First-principles data

* HCOO* → CO2* + H* on Mo(110): harmonic transition-state theory on r²SCAN+rVV10//rev-vdW-DF2 (remark: the same calculation in rev-vdW-DF2 missed its lab check on barriers) lg(k_fwd/s⁻¹) at 200 °C 7.7, lg(k_fwd/s⁻¹) at 300 °C 8.7, lg(k_fwd/s⁻¹) at 400 °C 9.4, log10 of the backward rate constant in site⁻¹ s⁻¹ at 300 °C and unit coverages 6.1
* reaction Ru(Me-amd)2* + H* → Ru(Me-amd)* + HMe-amd* on Ru(10-11), HMe-amd: N,N'-dimethylacetamidine, Me-amd: N,N'-dimethylacetamidinate: harmonic transition-state theory on r²SCAN+rVV10//rev-vdW-DF2 (remark: the same calculation in rev-vdW-DF2 missed its lab check on barriers; the saddle is only one stage's, and another may be higher; DFT didn't follow the whole path) lg(kf/s⁻¹) at 200 °C, site-normalised, unit coverages -12.7, lg(kf/s⁻¹) at 300 °C, site-normalised, unit coverages -7.9, lg(kf/s⁻¹) at 400 °C, site-normalised, unit coverages -4.5, log10 of the backward rate constant in site⁻¹ s⁻¹ at 300 °C and unit coverages -3.0
* direct dissociation of CN* to adsorbed C and adsorbed N over Rh(111): harmonic transition-state theory on rev-vdW-DF2 (remark: this method missed its lab check on barriers) lg(k_fwd/s⁻¹) at 200 °C -2.1, lg(k_fwd/s⁻¹) at 300 °C 0.4, lg(k_fwd/s⁻¹) at 400 °C 2.2, log10 of the backward rate constant in site⁻¹ s⁻¹ at 300 °C and unit coverages -2.8
* reaction O2* → 2 O* on Ir(111) precovered with 1.9 (MeCp) per nm², periodic surface cell of 1.61 square nanometres: harmonic transition-state theory on RPBE//rev-vdW-DF2 lg(k_fwd/s⁻¹) at 200 °C 12.0, lg(k_fwd/s⁻¹) at 300 °C 12.2, lg(k_fwd/s⁻¹) at 400 °C 12.3, log10 of the backward rate constant in site⁻¹ s⁻¹ at 300 °C and unit coverages -3.9